{"compound": "Cd₃SeS₂", "space_group": "Fdd2, #43", "system": "temperature: 300, mass of: Se, mass: 127.6", "method": "Boltzmann equation in r2SCAN+rVV10, with Se's mass set to 127.6", "relative weight of four-phonon processes in the scattering of heat-conducting phonons at 300 K after changing the mass of one atomic species (r2SCAN Boltzmann transport) [%]": 22.4, "mean free path Λ50 at which the normalized cumulative κ_lat reaches 0.5 (r²SCAN BTE, one element's mass modified, T = 300 K) [nm]": 101.5, "BTE-calculated LTC along the a axis at 300 K using r2SCAN with one element assigned a different mass [W/(m K)]": 3.13, "b-axis lattice thermal conductivity at 300 K (BTE, r2SCAN) with the atomic mass of one element changed [W/(m K)]": 3.02, "lattice thermal conductivity along the c axis at 300 K (BTE, r2SCAN, one element's mass modified) [W/(m K)]": 3.31}
{"compound": "Mg2ZnTe3", "space_group": "Cc", "system": "temperature: 300, mass of: Mg, mass: 112.4", "method": "Boltzmann equation in r2SCAN+rVV10, with Mg's mass set to 112.4", "relative weight of four-phonon processes in the scattering of heat-conducting phonons at 300 K after changing the mass of one atomic species (r2SCAN Boltzmann transport) [%]": 15.4, "mean free path Λ50 at which the normalized cumulative κ_lat reaches 0.5 (r²SCAN BTE, one element's mass modified, T = 300 K) [nm]": 144.7, "BTE-calculated LTC along the a axis at 300 K using r2SCAN with one element assigned a different mass [W/(m K)]": 6.17, "b-axis lattice thermal conductivity at 300 K (BTE, r2SCAN) with the atomic mass of one element changed [W/(m K)]": 5.56, "lattice thermal conductivity along the c axis at 300 K (BTE, r2SCAN, one element's mass modified) [W/(m K)]": 6.08}
{"compound": "Mg₃Se₂S", "space_group": "Cc, #9", "system": "temperature: 300, mass of: Se, mass: 127.6", "method": "Boltzmann equation in r2SCAN+rVV10, with Se's mass set to 127.6", "relative weight of four-phonon processes in the scattering of heat-conducting phonons at 300 K after changing the mass of one atomic species (r2SCAN Boltzmann transport) [%]": 9.8, "mean free path Λ50 at which the normalized cumulative κ_lat reaches 0.5 (r²SCAN BTE, one element's mass modified, T = 300 K) [nm]": 131.4, "BTE-calculated LTC along the a axis at 300 K using r2SCAN with one element assigned a different mass [W/(m K)]": 10.29, "b-axis lattice thermal conductivity at 300 K (BTE, r2SCAN) with the atomic mass of one element changed [W/(m K)]": 8.51, "lattice thermal conductivity along the c axis at 300 K (BTE, r2SCAN, one element's mass modified) [W/(m K)]": 9.99}
{"compound": "MgZn₂Te₃", "space_group": "Cc, #9", "system": "temperature: 300, mass of: Zn, mass: 112.4", "method": "Boltzmann equation in r2SCAN+rVV10, with Zn's mass set to 112.4", "relative weight of four-phonon processes in the scattering of heat-conducting phonons at 300 K after changing the mass of one atomic species (r2SCAN Boltzmann transport) [%]": 15.8, "mean free path Λ50 at which the normalized cumulative κ_lat reaches 0.5 (r²SCAN BTE, one element's mass modified, T = 300 K) [nm]": 189.9, "BTE-calculated LTC along the a axis at 300 K using r2SCAN with one element assigned a different mass [W/(m K)]": 6.61, "b-axis lattice thermal conductivity at 300 K (BTE, r2SCAN) with the atomic mass of one element changed [W/(m K)]": 5.83, "lattice thermal conductivity along the c axis at 300 K (BTE, r2SCAN, one element's mass modified) [W/(m K)]": 6.67}
{"compound": "Mg₂CdTe₃", "space_group": "Cc, #9", "system": "temperature: 300, grain: 20, mass of: Cd, mass: 200.6", "method": "Boltzmann equation in r2SCAN+rVV10, with Cd's mass set to 200.6", "relative weight of four-phonon processes in the scattering of heat-conducting phonons at 300 K after changing the mass of one atomic species (r2SCAN Boltzmann transport) [%]": 15.6, "mean free path Λ50 at which the normalized cumulative κ_lat reaches 0.5 (r²SCAN BTE, one element's mass modified, T = 300 K) [nm]": 174.0, "BTE-calculated LTC along the a axis at 300 K using r2SCAN with one element assigned a different mass [W/(m K)]": 3.17, "b-axis lattice thermal conductivity at 300 K (BTE, r2SCAN) with the atomic mass of one element changed [W/(m K)]": 2.80, "lattice thermal conductivity along the c axis at 300 K (BTE, r2SCAN, one element's mass modified) [W/(m K)]": 3.34, "average lattice thermal conductivity at 300 K for a grain size of 20 nm (BTE, r2SCAN, atomic mass of one element modified) [W/(m K)]": 0.82}
{"compound": "CuGaSnS₄", "space_group": "I4̄, #82", "system": "temperature: 300, mass of: Cu, mass: 200.0", "method": "Boltzmann equation in r2SCAN+rVV10, with Cu's mass set to 200", "relative weight of four-phonon processes in the scattering of heat-conducting phonons at 300 K after changing the mass of one atomic species (r2SCAN Boltzmann transport) [%]": 14.0, "mean free path Λ50 at which the normalized cumulative κ_lat reaches 0.5 (r²SCAN BTE, one element's mass modified, T = 300 K) [nm]": 107.0, "BTE-calculated LTC along the a axis at 300 K using r2SCAN with one element assigned a different mass [W/(m K)]": 4.37, "b-axis lattice thermal conductivity at 300 K (BTE, r2SCAN) with the atomic mass of one element changed [W/(m K)]": 4.37, "lattice thermal conductivity along the c axis at 300 K (BTE, r2SCAN, one element's mass modified) [W/(m K)]": 4.93}
{"compound": "Cu₂SiTe₃", "space_group": "Cc, #9", "system": "temperature: 300, mass of: Te, mass: 32.0", "method": "Boltzmann equation in r2SCAN, with Te's mass set to 32", "relative weight of four-phonon processes in the scattering of heat-conducting phonons at 300 K after changing the mass of one atomic species (r2SCAN Boltzmann transport) [%]": 11.2, "mean free path Λ50 at which the normalized cumulative κ_lat reaches 0.5 (r²SCAN BTE, one element's mass modified, T = 300 K) [nm]": 234.5, "BTE-calculated LTC along the a axis at 300 K using r2SCAN with one element assigned a different mass [W/(m K)]": 6.54, "b-axis lattice thermal conductivity at 300 K (BTE, r2SCAN) with the atomic mass of one element changed [W/(m K)]": 6.17, "lattice thermal conductivity along the c axis at 300 K (BTE, r2SCAN, one element's mass modified) [W/(m K)]": 6.54}